Computed values

crystal & case & theory & remark & O K-edge XAS peak cross-section (1st of 3 peaks) [Mb] & σ_peak (O K-edge, 2nd of 3 peaks) [Mb] & O K-edge XANES peak cross-section (peak 3 of 3) [Mb] \\
\hline
amorphous InGaZnO4 & O atom (neighbours Ga at 1.91 Å (which has 4 O), Ga at 1.96 Å (5 O), Ga at 1.97 Å (3 O), In at 2.47 Å (6 O); 3.25 Å from the defect) at an O vacancy (charge 0; the missing O was bonded to 1 Ga and 3 Zn; nearest metals Ga at 1.5 Å, Zn at 1.5 Å, Zn at 2.6 Å, Zn at 2.7 Å and Ga at 3.6 Å), spectral broadening 1 eV, measured ZnO peak used as the energy calibration standard & LAK with a full core hole on r2SCAN geometries & not checked against measurements; a learned potential made the glass & 1.05 & 0.84 & 0.83 \\